orthorhombic Pd<sub>15</sub>NbHf<sub>2</sub>Si<sub>3</sub> (space group Cmmm, no. 65) by DFT (r2SCAN) => calculated VBM–CBM gap 0.00 eV
orthorhombic La<sub>3</sub>B<sub>4</sub> (space group Immm, no. 71), (100) facet, slab thickness = 4.8 Å by hybrid DFT (HSE06) => calculated VBM–CBM gap 0.00 eV
hexagonal Al<sub>3</sub>PdRh<sub>2</sub>Zr<sub>3</sub> (space group P-62m, no. 189), (10-10) facet, slab thickness = 12.3 Å by hybrid DFT (HSE06) => calculated VBM–CBM gap 0.00 eV
Rb2KAs (space group P63/mmc), (0001) surface, 10.7 Å film by r2SCAN+SOC => calculated VBM–CBM gap 0.37 eV